Calculated properties

* bare β-Si3N4(0001), C atom (bonded to 2 H, C and S) of intact adsorbed EtSH, coverage 0.67 per nm²: r2SCAN ΔSCF on r2SCAN+rVV10 geometries (remark: its lab check passed, but had no case like this; the surface is metastable, as it has a lower form; at best metastable, as a reacted form is lower) C 1s core-electron binding energy (CEBE) from the adsorbate-free substrate's vacuum level on a scale anchored to one measured line 291.42 eV
* α-cristobalite SiO2(101) with 4.9 single silanols per nm², C atom (in C12H29HfN3; bonded to 2 H, N and C; one of 5 alike) of the adsorbed product of the step O-Hf(NEt2)3* + H → O-Hf(NEt2)2(NEtCHMe)* + H2 (earlier: Hf(NEt2)4 binds at O-H and loses NEt2 as HNEt2), coverage 0.61 per nm²: r2SCAN ΔSCF on r2SCAN+rVV10 geometries (remark: its lab check passed, but had no case like this; the product may have lower forms) C 1s core-electron binding energy (CEBE) from the adsorbate-free substrate's vacuum level on a scale anchored to one measured line 290.72 eV
* (-111)-oriented monoclinic HfO2 after surface hydroxylation (2.3 × 10¹⁴ terminal and 2.3 × 10¹⁴ bridging OH groups/cm²), C atom (in C5H6HfO; bonded to H, 2 C and Hf; one of 5 alike) of the adsorbed product of the step (O)2Hf(C5H5)(NMe2)* + H2O → (O)2Hf(C5H5)(OH)* + HNMe2 (earlier: HfCp(NMe2)3 binds at O-H and loses NMe2 as HNMe2, then the grafted group loses NMe2 as HNMe2 to another O-H), coverage 0.76 × 10¹⁴ cm⁻²: r2SCAN ΔSCF on r2SCAN+rVV10 geometries (remark: its lab check passed, but had no case like this; the product may have lower forms) C 1s core-electron binding energy (CEBE) from the adsorbate-free substrate's vacuum level on a scale anchored to one measured line 289.74 eV
* O-precovered Ru(0001) (0.25 ML, hcp sites, 2×2), C atom (in C9H15Pt; bonded to H, 2 C and Pt; one of 4 alike) of the adsorbed product of the step Pt(MeCp)Me3 → C9H15Pt* + H* (Pt(MeCp)Me3 dissociates at a C-H bond of the ring's methyl), coverage 0.99 × 10¹⁴ cm⁻²: RPBE ΔSCF on r2SCAN+rVV10 geometries (remark: its lab check passed, but had no case like this; the product may have lower forms) C 1s BE (vs. EF, one-point calibration to experiment) 284.57 eV
* bare TiN(100), C atom (in C3H7Cl2Si; bonded to 2 H, C and Si) of reacted Si(nPr)Cl3 (split into C3H7Cl2Si (on Ti) and Cl (on Ti)), coverage 0.86 per nm²: r2SCAN ΔSCF on r2SCAN+rVV10 geometries (remark: its lab check passed, but had no case like this; other products may be lower; the hole is probably overscreened in this small cell; a charge-transfer final state, so the main line may lie higher) C 1s BE (vs. EF, one-point calibration to experiment) 284.57 eV
* Mo(110), with half a layer of O in threefold hollows (2×1), C atom (bonded to H and 2 C; C-C 1.39 to 1.46 Å) of intact adsorbed MgCp2, coverage 0.89 per nm²: RPBE ΔSCF on r2SCAN+rVV10 geometries (remark: its lab check passed, but had no case like this; partly dissociated, with a bond stretched by over 18%) C 1s BE (vs. EF, one-point calibration to experiment) 283.93 eV
* bare, unpassivated amorphous InGaZnO4, C atom (in C2H5; bonded to 2 H and C, and to In of the surface) of reacted ZnEt2 (split into C2H5Zn (on O) and C2H5 (on In)), coverage 0.86 × 10¹⁴ cm⁻²: PBEsol ΔSCF on r2SCAN+rVV10 geometries (remark: its lab check passed, but had no case like this; one small patch, and a learned potential made the glass; other products may be lower) C 1s core-electron binding energy (CEBE) from the adsorbate-free substrate's vacuum level on a scale anchored to one measured line 289.91 eV
* gaseous ethylbenzene (PhEt), C atom (bonded to H and 2 C; the 2nd highest in binding energy of 3 such), isolated gas-phase molecule: PBEsol ΔSCF on r2SCAN+rVV10 geometries binding energy Eb of the carbon 1s level with respect to the vacuum level on a scale anchored to one measured peak 290.11 eV, ΔBE(C 1s) vs. gas-phase CH4 (reference C bonded to 4 H) -0.73 eV
* hydroxylated (0001) surface of α-Al2O3 with a bridging OH density of 15.3 nm⁻², C atom (in C4H10AlO; bonded to 3 H and Al) of the adsorbed product of the step O-H* + AlMe2(OiPr) → O-AlMe(OiPr)* + CH4, coverage 0.73 × 10¹⁴ cm⁻²: r2SCAN ΔSCF on r2SCAN+rVV10 geometries (remark: its lab check passed, but had no case like this; the product may have lower forms) C 1s core-electron binding energy (CEBE) from the adsorbate-free substrate's vacuum level on a scale anchored to one measured line 287.44 eV
* bare (111)-oriented iridium surface, C atom (in C8H13Pt; bonded to 3 H and Pt; one of 2 alike) of the adsorbed product of the step Pt(MeCp)Me3 → Pt(MeCp)Me2* + Me*, coverage 0.98 × 10¹⁴ cm⁻²: PBEsol ΔSCF on r2SCAN+rVV10 geometries (remark: its lab check passed, but had no case like this; the product may have lower forms) C 1s BE (vs. EF, one-point calibration to experiment) 283.13 eV
* bare (110)-oriented tungsten surface, C atom (in C3H7Si; bonded to 3 H and C) of reacted Si(nPr)Cl3 (split into C3H7Si (on W) and 3 × Cl (on W)), coverage 0.88 × 10¹⁴ cm⁻²: PBEsol ΔSCF on r2SCAN+rVV10 geometries (remark: its lab check passed, but had no case like this; other products may be lower; a charge-transfer final state, so the main line may lie higher) C 1s BE (vs. EF, one-point calibration to experiment) 284.50 eV
* clean Si-Co-Si trilayer-terminated CoSi2(111), C atom (bonded to H, 2 C and Pt, and to Si of the surface) of intact adsorbed Pt(MeCp)Me3, coverage 0.91 × 10¹⁴ cm⁻²: RPBE ΔSCF on r2SCAN+rVV10 geometries (remark: its lab check passed, but had no case like this) C 1s BE (vs. EF, one-point calibration to experiment) 284.83 eV
* (2×1)-reconstructed Si0.5Ge0.5(100) with each dimer atom capped by a single H, C atom (in C5H11O2; bonded to 4 C) of reacted tBuCOOH (turned into C5H11O2 (with H from the slab, on Si)), coverage 0.82 × 10¹⁴ cm⁻²: PBEsol ΔSCF on r2SCAN+rVV10 geometries (remark: one random arrangement of the alloy; other products may be lower) C 1s core-electron binding energy (CEBE) from the adsorbate-free substrate's vacuum level on a scale anchored to one measured line 290.02 eV
* clean Si(100)-p(2×2) with buckled dimers, C atom (bonded to 3 H and Al; one of 2 alike) of intact adsorbed AlMe2Cl, coverage 0.85 × 10¹⁴ cm⁻²: r2SCAN ΔSCF on r2SCAN+rVV10 geometries (remark: its lab check passed, but had no case like this; partly dissociated, with a bond stretched by over 18%; at best metastable, as a reacted form is lower) C 1s core-electron binding energy (CEBE) from the adsorbate-free substrate's vacuum level on a scale anchored to one measured line 288.25 eV
* bare RuAl(110), C atom (in CH3Si; bonded to 3 H and Si) of reacted SiMeCl3 (split into CH3Si (on Al and Ru) and 3 × Cl (on Al and Ru)), coverage 1.00 per nm²: r2SCAN ΔSCF on r2SCAN+rVV10 geometries (remark: its lab check passed, but had no case like this; other products may be lower) C 1s BE (vs. EF, one-point calibration to experiment) 284.29 eV
* bare (111)-oriented copper surface, C atom (bonded to H, C and N; one of 2 alike) of intact adsorbed 1,3-dimethylimidazol-2-ylidene, coverage 1.14 × 10¹⁴ cm⁻²: r2SCAN ΔSCF on r2SCAN+rVV10 geometries (remark: its lab check passed, but had no case like this; the hole is probably overscreened in this small cell; a charge-transfer final state, so the main line may lie higher) C 1s BE (vs. EF, one-point calibration to experiment) 286.18 eV
* bare Rh(111), C atom (in C5H5; bonded to H and 2 C, and to Rh of the surface; one of 5 alike) of the adsorbed product of the step RuCp2 → Ru(C5H5)* + C5H5*, coverage 1.01 per nm²: RPBE ΔSCF on r2SCAN+rVV10 geometries (remark: its lab check passed, but had no case like this; the product may have lower forms) C 1s BE (vs. EF, one-point calibration to experiment) 284.23 eV